r²SCAN with semicore states predicts that an O atom (bonded to 2 Ga and 1 Zn at 1.83 to 2.28 Å) in In-Ga-Zn oxide (amorphous, 1:2:1 metal atomic ratio) (defect-free, quenched sample 2) (remark: such values missed their lab check; a learned potential made the glass; the sign means little, as η is near 1) has a C_Q (e²qQ/h) of ¹⁷O of 4.11 MHz.
LAK on r²SCAN geometries predicts that an O atom (bonded to 1 In and 2 Ga; 3.79 Å from the defect) at interstitial H (charge -1; as H on metal; nearest metals Zn at 1.7 Å, In at 2.2 Å, In at 2.2 Å, Ga at 2.9 Å and In at 3.3 Å) in amorphous InGaZnO₄ with a low mass density of 4.75 g cm⁻³ (remark: such values missed their lab check; a learned potential made the glass; usually not the lowest form at this charge; includes a lasting rearrangement of the glass) has a C_Q (e²qQ/h) of ¹⁷O of 5.53 MHz.
HSE06 on r²SCAN geometries gives an O atom (bonded to 3 In and 1 Ga; 3.04 Å from the defect) at interstitial H (charge +1; as a hydroxyl; nearest metals In at 2.6 Å, In at 2.6 Å, In at 2.8 Å, In at 2.9 Å and In at 3.1 Å) in In-Ga-Zn oxide (amorphous, 3:1:1 metal atomic ratio) (remark: such values missed their lab check; a learned potential made the glass) a C_Q (e²qQ/h) of ¹⁷O of 2.90 MHz.
r2SCAN predicts that an O atom (bonded to 2 In and 1 Ga at 1.84 to 2.16 Å) in In-Ga-Zn oxide (amorphous, 2:1:1 metal atomic ratio) (defect-free, quenched sample 2) (remark: such values missed their lab check; a learned potential made the glass) has a C_Q (e²qQ/h) of ¹⁷O of 5.12 MHz and an asymmetry ηQ of the quadrupole coupling tensor of 0.79.
HSE06 on r²SCAN geometries gives an O atom (bonded to 1 In and 2 Ga; 3.59 Å from the defect) at an O vacancy (charge 0; the missing O was bonded to 3 In; nearest metals In at 1.6 Å, In at 2.0 Å, In at 2.2 Å, Ga at 3.0 Å and Zn at 3.2 Å) in In-Ga-Zn oxide (amorphous, 4:2:3 metal atomic ratio) (remark: such values missed their lab check; a learned potential made the glass) a C_Q (e²qQ/h) of ¹⁷O of 5.38 MHz.
r2SCAN predicts that an O atom (bonded to 2 In and 2 Zn; 3.54 Å from the defect) at an O vacancy (charge +2; the missing O was bonded to 3 In; nearest metals In at 2.1 Å, In at 2.2 Å, In at 2.6 Å, In at 2.7 Å and Zn at 3.6 Å) in In-Ga-Zn oxide (amorphous, 3:1:2 metal atomic ratio) (remark: such values missed their lab check; a learned potential made the glass) has a C_Q (e²qQ/h) of ¹⁷O of -2.00 MHz and an asymmetry ηQ of the quadrupole coupling tensor of 0.79.